Calculated properties

compound; symmetry; case; method; remark; result
amorphous In-Zn mixed oxide with a molar In-to-Zn ratio of 5:1; -; O atom (neighbours In at 2.09 Å (which has 5 O), In at 2.09 Å (6 O), In at 2.11 Å (6 O)), undefected host, quenched structure no. 6, broadening width 1 eV, energies corrected to reproduce the experimental peak in ZnO; LAK with a full core hole on r2SCAN geometries; "not checked against measurements; a learned potential made the glass"; "X-ray absorption cross-section σ at O K-edge peak 1 of 3 0.86 Mb; O K-edge XAS peak cross-section (peak 2 of 3) 0.83 Mb; O K-edge NEXAFS cross section at the 3rd of 3 maxima 0.45 Mb"
ZnCl2(100) (δ polymorph); -; reaction Zn(py)2* + 2 Cl* → Zn vacancy + ZnCl2(py)2(g) (py = pyridine) at a top Zn atom (originally bonded to 4 Cl), 1.82 nm² surface cell; r2SCAN+rVV10; not checked against measurements; desorption energy of the etching product 2.16 eV
an O vacancy with added Cl near the interface of SiO2 on the polar faces of GaN; -; 0.7 Å into the amorphous SiO2 from interface 1, the Ga face, (0001), of GaN against SiO2; HISS; "one site in one model; includes a wider rearrangement of the stack; the same calculation in HSE06 missed its lab check"; trap energy E_T − E_V for the +1/-1 transition, with respect to the GaN valence band 3.25 eV
bare Pt(111) surface; -; "Ti atom (in Cl2Ti; bonded to 2 Cl, and to 4 Pt of the surface) of the adsorbed product of the step TiCl3* → TiCl2* + Cl* (earlier: TiCl4 dissociates at its bond to Cl), surface coverage 0.94 nm⁻²"; r2SCAN ΔSCF on r2SCAN+rVV10 geometries; "not checked against measurements; the program warned about the relaxation's electronic state; the product may have lower forms; less sure for a transition metal in a compound"; "Ti 2p3/2 BE shift from Ti with 4 bonded Cl neighbors in TiCl4 vapor (WF of the adsorbate-free surface added) -3.98 eV; titanium 2p3/2 chemical shift (initial-state part, relative to titanium bonded to 4 Cl in TiCl4 vapour, after adding the work function of the surface without adsorbates) -0.78 eV; final-state (FS) term of the Ti 2p3/2 CLS (ref. Ti bound to 4 Cl in TiCl4 gas, adsorbate-free surface WF added) -3.20 eV"
amorphous InGaZnO4 surface model (OH coverage = 6.9 nm⁻²); -; "band of the skeletal bend at C bonded to three C and N (mixed with the rock of CH3 bonded to C; the 2nd highest in wavenumber of 3 such; one mode per cell) at the reacting site before the step O-SiH2(NHtBu)* + H2O → O-SiH2(OH)* + tBuNH2 (earlier: SiH2(NHtBu)2 binds at O-H and loses NHtBu as tBuNH2), cell area 1.2 nm²"; PBEsol; "not checked against measurements; one small patch, and a learned potential made the glass"; IR intensity per cell from the dynamic dipole normal to the surface 0.0 km/mol
fluorinated bixbyite Y2O3(111), F areal density 3.1 × 10¹⁴ cm⁻²; -; reaction Y* + 3 F* + HI(g) → Y vacancy + YF2I(g) + HF(g) at a top Y atom (originally bonded to 3 O and 3 F), 1.94 nm² surface cell; HSE06-D3(BJ)//r2SCAN+rVV10; r2SCAN+rVV10 missed its lab check on which materials etch; overall reaction energy per atom removed 8.47 eV
amorphous Ga-Zn mixed oxide with a molar Ga-to-Zn ratio of 1:1; -; "O atom (bonded to 2 Ga and 1 Zn; 2.91 Å from the defect) at an O vacancy holding two H (charge 0; as two H on metals; the missing O was bonded to 1 Ga and 2 Zn; nearest metals Ga at 1.8 Å, Zn at 2.0 Å, Zn at 2.1 Å, Zn at 2.8 Å and Zn at 3.7 Å)"; LAK on r2SCAN geometries; "such values missed their lab check; a learned potential made the glass"; nuclear quadrupole coupling constant C_Q of ¹⁷O 4.33 MHz
gas-phase protolysis SiH(N(CH3)2)3 + HI → SiHI(N(CH3)2)2 + HN(CH3)2; -; -; transition-state theory with Eckart tunneling on PW6B95-D3(BJ)//ωB97X-D3(BJ); "the same calculation in ωB97M-V missed its lab check on rates; overstated, as the saddle lies below the reactants"; "log₁₀ of the second-order rate constant (cm³ molecule⁻¹ s⁻¹) in the infinite-pressure limit at 100 °C -11.9; log₁₀ of the second-order rate constant (cm³ molecule⁻¹ s⁻¹) in the infinite-pressure limit at 200 °C -12.4; log₁₀ of the second-order rate constant (cm³ molecule⁻¹ s⁻¹) in the infinite-pressure limit at 300 °C -12.7; log₁₀ of the second-order rate constant (cm³ molecule⁻¹ s⁻¹) in the infinite-pressure limit at 400 °C -12.9"
gaseous In(CH2Ph)Cl2; -; name: (benzyl)dichloroindium; binary-encounter-Bethe (BEB) theory on G0W0 levels//ωB97X-D3(BJ); not checked against measurements; "electron-impact total ionization cross section (TICS) at 70 eV 27.4 Å²; electron-impact total ionization cross section (TICS) at 100 eV 26.5 Å²; electron-impact total ionization cross section (TICS) at 200 eV 21.0 Å²; electron-impact total ionization cross section (TICS) at 500 eV 12.3 Å²; electron-impact total ionization cross section (TICS) at 1000 eV 7.51 Å²"
pristine TiN(100); -; ordered monolayer of the alcohol C4H10O (R-OH → RO* + ½ H2, R = butyl), areal density 3.74 nm⁻², 1-molecule supercell; rev-vdW-DF2; "this kind of calculation missed its lab check; such changes were mostly too negative"; overlayer-induced change in work function ΔW 0.01 eV
a bilayer of WSiGeN4 (N-Ge-N-W-N-Si-N from the bottom) on WSi2N4 midway between AbBcBbA BcCaCcB and AbBcBbA CaAbAaC stacking; -; sites lettered from the bottom, anions in capitals, strained to a common lattice; HSE06-D3(BJ) on r2SCAN+rVV10 geometries; "not checked against measurements; sensitive to the layer spacing, which this method didn't relax"; ΔE w.r.t. AbBcBbA BcCaCcB stacking 22.11 meV per unit cell
reaction Mo(PhEt)2* → Mo(PhEt)* + PhEt* on Mo(110) precovered with 9.1 CO per nm²; -; 1.75 nm² cell, PhEt: ethylbenzene; harmonic transition-state theory on rev-vdW-DF2; "this method missed its lab check on clean surfaces' barriers; the path may rise further; any barrier to entering the layer is left out; only an estimate, as no saddle converged; may be too fast, as any rise to the separated fragments isn't counted"; log10 of the reactive sticking probability at 300 °C, assuming no blocking by the layer 0.0
acid dissociation [Y(C4H5O6)(H2O)6]²⁺ ⇌ [Y(C4H4O6)(H2O)5]⁺ + H2O + H⁺ in water; -; ligand, in any protonation state: L-tartrate; r2SCAN-D4/SMD//B3LYP-D4 with 12 explicit outer waters; "the same calculation in ωB97M-V/SMD missed its lab check; the method's mean absolute error on like measurements is 2.6 log units"; pKa value at 25 °C -1.4
a bilayer of H-MoSeTe (Se-Mo-Te from the bottom) in AbA CbC stacking; -; sites lettered from the bottom, anions in capitals; r2SCAN+rVV10; not checked against measurements; "VBM at K relative to the vacuum level above -4.354 eV; layer-projected weight of the valence band maximum (VBM) on layer 1 from the bottom 99 %; layer-projected weight of the valence band maximum (VBM) on layer 2 from the bottom 1 %; energy of the conduction band bottom at K with the top-side vacuum level set to zero -3.578 eV; layer 1 character of the conduction-band minimum (bottom layer = 1) 0.00 %; layer 2 character of the conduction-band minimum (bottom layer = 1) 100 %"
gaseous SiH3(NC4H8); -; name: (pyrrolidino)silane; G0W0@ωB97X-D3(BJ)//ωB97X-D3(BJ); not checked against measurements; "electron binding energy of occupied level 16, numbered downward from the highest with degenerate levels taken together 23.4 eV; electron binding energy of occupied level 17, numbered downward from the highest with degenerate levels taken together 24.1 eV; electron binding energy of occupied level 18, numbered downward from the highest with degenerate levels taken together 28.2 eV"
alpha-Bi2Te3; -; silicon-for-bismuth substitution, best-case growth conditions for incorporation, μ_Si = 0 eV and μ_Bi = -0.25 eV with the elemental standard states as zero; r2SCAN+rVV10 with HSE06 band edges; not checked against measurements; "formation energy at the VBM for charge state +1 0.82 eV; formation energy at the VBM for charge state 0 1.37 eV; formation energy at the VBM for charge state -1 1.48 eV; ΔH_f (E_F = E_VBM + E_g/2) 1.05 eV"
amorphous In-Ga-Zn-O (In:Ga:Zn = 1:3:2); -; "O atom (bonded to 1 In, 2 Ga and 1 Zn; to 1 In, 1 Ga and 1 Zn without the defect; 3.27 Å from the defect) at an O vacancy holding one H (charge +1; as H on metal; the missing O was bonded to 2 Ga and 1 Zn; nearest metals Ga at 1.8 Å, Zn at 2.0 Å, Ga at 2.8 Å, Zn at 3.3 Å and Ga at 3.5 Å)"; HSE06 on r2SCAN geometries; "such values missed their lab check; a learned potential made the glass; includes a lasting rearrangement of the glass; the sign means little, as η is near 1"; nuclear quadrupole coupling constant C_Q of ¹⁷O 2.51 MHz
amorphous Ga-Zn mixed oxide with a molar Ga-to-Zn ratio of 1:2; -; "O atom (bonded to 1 Ga and 3 Zn; 3.94 Å from the defect) at interstitial H (charge +1; as a hydroxyl; nearest metals Zn at 2.5 Å, Ga at 2.5 Å, Zn at 2.6 Å, Zn at 2.9 Å and Zn at 3.1 Å)"; HSE06 on r2SCAN geometries; "such values missed their lab check; a learned potential made the glass"; nuclear quadrupole coupling constant C_Q of ¹⁷O 2.55 MHz
reaction TaCp2(NH)* → TaCp2N* + H* on N-terminated ε-TaN(10-11); -; -; harmonic transition-state theory on r2SCAN+rVV10//rev-vdW-DF2; the same calculation in rev-vdW-DF2 missed its lab check on barriers; "log₁₀ of the forward rate constant k_f (s⁻¹) at 200 °C -1.3; log₁₀ of the forward rate constant k_f (s⁻¹) at 300 °C 1.3; log₁₀ of the forward rate constant k_f (s⁻¹) at 400 °C 3.1"
Zr atom inserted into amorphous W64B20N16; -; largest-void insertion with ionic relaxation, mean of the per-site values; RPBE on r2SCAN geometries; "not checked against measurements; a learned potential made the glass"; solution energy referenced to bulk Zr -0.27 eV
the transition state of the gas-phase protolysis VCl4 + CH3CH(CH3)OH → V(CH3CH(CH3)O)Cl3 + HCl; -; doublet path; ωB97X-D3(BJ); -; "bond-breaking V···Cl distance 2.64 Å; Mayer bond order of the breaking V–Cl bond 0.50; bond-breaking H···O distance 1.26 Å; Mayer bond order of the breaking H–O bond 0.33; forming V–O bond length 1.83 Å; BO_Mayer(V–O) of the forming bond 0.80"
amorphous In-Ga-Zn oxide (In:Ga:Zn = 2:1:3); -; "In atom (bonded to 5 O; 3.93 Å from the defect) at interstitial H (charge -1; as a hydroxyl; nearest metals Zn at 2.3 Å, Zn at 2.4 Å, Zn at 2.5 Å, Zn at 2.6 Å and In at 2.8 Å)"; r²SCAN; "such values missed their lab check, which had only other elements; a learned potential made the glass; metals trap two of the electrons, and in HSE06 such forms are almost never as stable as charge +1; includes a lasting rearrangement of the glass"; "indium-115 quadrupolar coupling C_Q 391 MHz; electric field gradient asymmetry parameter 0.39"
α-cristobalite SiO2(101) with a single-silanol surface concentration of 4.9 × 10¹⁴ cm⁻²; -; "reaction O-AlMeCl* + N2O → O-AlCl(OMe)* + N2 (oxidant's insertion; following O-H* + AlMe2Cl → O-AlMeCl* + CH4; the grafted Al is bonded to one O and one OH of the surface), 1.63 nm² supercell"; r2SCAN+rVV10; -; "Hirshfeld charge on the reacting C atom in the transition state -0.19 e; Hirshfeld charge on the reacting N atom in the transition state 0.15 e; Hirshfeld charge on the reacting O atom in the transition state -0.14 e; slab HOMO energy vs. vacuum after reaction (any gas-phase product removed) -7.39 eV; slab ε_LUMO referenced to the vacuum level (after the step, any evolved gas removed) -1.70 eV"
cubic gallium arsenide GaAs; F-43m; Li interstitial at the (111) coherent twin boundary, rotation twin, charge state +1, relative to its most stable bulk site on the lower-energy side of the polar boundary; r2SCAN (VASP); "not checked against measurements; uncertain by about 0.005 eV from the potential step across the fault"; "relative energy of the site coordinated by 4 As, 3.7 Å from the fault centre towards the cation-terminated face -0.009 eV; site energy E_site for a position adjacent to 4 Ga and 6 As, offset 6.2 Å from the middle of the fault toward the cation-polar face 0.139 eV; E_site (7.0 Å from the fault midplane toward the anion face, neighbors: 4 Ga + 6 As) 0.140 eV"
α-Al2O3; R-3c; hydrogen–silicon defect pair (H_i–Si_Al), net magnetization 1 μB (q = +1), 0 μB (q = 0), metastable geometry for q = +1; HSE06 + one-dimensional multiphonon theory; "one charge is never the lowest (negative U); other routes probably dominate; such values missed their lab check badly, and real capture can be far faster"; "electron-capture cross section of the +1 charge state at room temperature, direct multiphonon process 1e-14 cm²; electron-capture cross section of the +1 charge state at 150 K, direct multiphonon process 1.8e-14 cm²; electron-capture cross section of the +1 charge state at 450 K, direct multiphonon process 8.7e-15 cm²; electron capture coefficient C_n at room temperature by direct multiphonon capture, initial charge state +1 1.9e-07 cm³/s; thermal activation energy of σ_n near 300 K, electron capture at q = +1 -0.02 eV"
N2H4* dissociation to NH2NH* and H* on the Ir(211) surface at a Cp precoverage of 1.6 nm⁻²; -; surface cell area 1.82 nm²; harmonic transition-state theory on rev-vdW-DF2; this method missed its lab check on clean surfaces' barriers; "log₁₀ of the forward rate constant k_f (s⁻¹) at 200 °C 8.6; log₁₀ of the forward rate constant k_f (s⁻¹) at 300 °C 9.4; log₁₀ of the forward rate constant k_f (s⁻¹) at 400 °C 9.9; log10 of the reverse reaction rate per site in s⁻¹ at unit coverages and 300 °C 1.8"
PtAl; P213; free-standing 0.73 nm thick (100) film, 6 atomic layers, both faces Al/Pt-terminated and cut 0.92 Å above the next Al/Pt layer, with 4.2 H atoms/nm² adsorbed in an ordered layer on the top face; PBEsol on rescaled r2SCAN geometries; this method missed its lab check on elements' work functions; average work function of the top and bottom surfaces 4.79 eV
HfZrO4; Pc; vacancy of O next to interstitial H, on the O site with 1 Hf + 2 Zr neighbours at a mean 2.11 Å, net spin 1 μB at charge -2 and 0 μB at charge -3; HSE06; such energies were too low in their lab check; Franck-Condon photoionization energy for electron release from charge -3 1.25 eV
MoC; P-6m2; Pt migration by the vacancy mechanism, on Mo's site, paired with a vacancy of Mo; r²SCAN; not checked against measurements; vacancy–solute binding energy, positive for attraction 0.80 eV
amorphous Si3N4 with 4.3 F and 4.3 NH per nm²; -; "etch step (*N)2SiF2 + H(g) → (*N)SiF2• + *NH (H• breaking the Si-N back bond, from the N side; once the site has reacted with 1 HF), at a site with one Si that starts bonded to F at 1.58, F at 1.58, N at 1.72 and N at 1.74 Å, whose 1.74 Å bond breaks, 1.16 nm² cell"; transition-state theory on rev-vdW-DF2//r2SCAN+rVV10; "r2SCAN+rVV10 missed its lab check on barriers; a lower path may exist; its edge-sharing tetrahedra may be unusually reactive; one patch of a glass that a learned potential made; one site of one small amorphous model; semilocal DFT tends to lower or remove radicals' barriers; the surface is metastable, as it has a lower form"; "log10 of the rate of passage through the TS in s⁻¹ per free site from the gas-phase reactant at 1 Torr and 25 °C -11.1; log10 of the rate of passage through the TS in s⁻¹ per free site from the gas-phase reactant at 1 Torr and 250 °C -4.2; log10 of the rate of passage through the TS in s⁻¹ per free site from the gas-phase reactant at 1 Torr and 600 °C -0.5; log₁₀[k(25 °C)/s⁻¹] for reaction from the adsorbed complex -6.2"
zinc-blende GaP; F-43m; oxygen–magnesium defect pair (O_P–Mg_Ga), charge 0, atom: Mg with 1 O at 2.10 Å and 3 P at 2.52 Å, part of the defect; r²SCAN; -; ground-state Bader charge of Mg 1.59 e
amorphous Ga-Zn mixed oxide with a molar Ga-to-Zn ratio of 1:5; -; "Zn atom (bonded to 4 O; 2.80 Å from the defect) at an O vacancy (charge +2; the missing O was bonded to 1 Ga and 3 Zn; nearest metals Zn at 2.2 Å, Zn at 2.4 Å, Zn at 2.8 Å, Ga at 2.9 Å and Ga at 3.1 Å)"; r²SCAN; "such values missed their lab check; a learned potential made the glass; includes a lasting rearrangement of the glass"; "QCC C_Q for Zn-67 12.7 MHz; electric field gradient asymmetry parameter 0.47"